Crystal; Symmetry; Theory; Bulk modulus [GPa]; experiment
trigonal La1 Te3 Y1; P3m1, #156; PBEsol; 44; -
bcc iron; -; SevenNet-l3i5 (machine-learned potential); 103; bulk modulus = 160 GPa (bcc)